First-principles data

[DFT (PBEsol)] Zr8CoNi3 (space group P422): formation energy = -0.33 eV/atom
[r2SCAN meta-GGA] Rb2CaZnF6 (space group Fm-3m): static dielectric constant = 7.8